Calculated properties

Compound; Case; Functional; Remark; Result
gaseous N(OH); name: hydroxonitrogen; ωB97X-D3(BJ); -; N-O distance 1.315 Å
transition state of the gas-phase oxygen transfer MoCl4 + N2O → MoOCl4 + N2; singlet PES; ωB97X-D3(BJ); spin-contaminated; "N-O distance (breaking bond) 1.48 Å; N-O Mayer bond order (breaking bond) 0.71; Mo-O distance (forming bond) 1.94 Å; Mo-O Mayer bond order (forming bond) 0.86"
gaseous NO⁺; singlet, cation of: nitric oxide; ωB97X-D3(BJ); -; N-O distance 1.056 Å
transition state of the gas-phase oxygen transfer Ir(acac)(CO)2 + N2O → IrO(acac)(CO)2 + N2; "singlet path, step 2 of 2; acac: acetylacetonate"; ωB97X-D3(BJ); -; "N-O distance (bond that the reaction breaks) 1.62 Å; N-O Mayer bond order (bond that the reaction breaks) 0.58; Ir-O distance (bond that the reaction forms) 2.19 Å; Ir-O Mayer bond order (bond that the reaction forms) 0.53"